Computed values

Task: estimate the rev-vdW-DF2 result for a single Mo-for-Rh substitution 0.2 Å under the mixed Al–Rh termination of RhAl(110).
Answer: Mo z-coordinate relative to the top atoms of the clean slab (positive towards vacuum) 0.04 Å, off-site displacement of Mo 0.23 Å, minimum Mo–Al interatomic distance 2.64 Å, minimum Mo–Rh interatomic distance 2.95 Å, net Bader charge of Mo -0.91 e and Δr_max (host atoms) 0.07 Å

Task: estimate the rev-vdW-DF2 result for Mo substituting for one Si atom in the outermost atomic layer of Si-terminated NbSi2(10-12) (Mo shifts off the site during geometry optimization).
Answer: Mo z-coordinate relative to the top atoms of the clean slab (positive towards vacuum) 0.20 Å, off-site displacement of Mo 0.91 Å, minimum Mo–Si interatomic distance 2.44 Å, minimum Mo–Nb interatomic distance 2.49 Å, net Bader charge of Mo -0.16 e and Δr_max (host atoms) 0.24 Å

Task: estimate the rev-vdW-DF2 result for Mo in place of one Si atom 5.4 Å below the Si-terminated C49-TiSi2(021) surface (axes a < c < b) (remark: the real surface would probably be partly covered by its own adatoms).
Answer: Mo z-coordinate relative to the top atoms of the clean slab (positive towards vacuum) -5.68 Å, off-site displacement of Mo 0.60 Å, minimum Mo–Si interatomic distance 2.60 Å, minimum Mo–Ti interatomic distance 2.62 Å, net Bader charge of Mo -0.16 e and Δr_max (host atoms) 0.31 Å